First-principles data

When Hf3Rh3SiGe2 [P-6] is calculated with SCAN (remark: doubtful: it includes the strain energy of another functional's geometry), the ΔH_mix relative to HfRhGe (P-62m) and HfRhSi (P-62m) is -1.649 meV per atom.